First-principles data

[GW (G0W0 from r2SCAN)] GaInSc2N4 (P3m1), [0001] axis strained by +1.6%, remaining dimensions unchanged: computed minimum direct band gap = 2.381 eV
[r2SCAN+D3(BJ)] Zn3Mg2SSe4 (R3m), (10-10) in-plane biaxial strain of -0.8%: computed minimum direct band gap = 2.231 eV